ordered Hf0.5Zr0.5O2 [Pc, monoclinic], Ga_Hf–H_i pair, ordered alloy, ground-state structure in each charge state / DFT-r2SCAN (remark: not checked against measurements) / lowest principal value of the elastic dipole (positive if it expands the crystal) (charge 0): -4.8 eV / middle principal value of the elastic dipole (positive if it expands the crystal) (charge 0): -0.1 eV / highest principal value of the elastic dipole (positive if it expands the crystal) (charge 0): 8.9 eV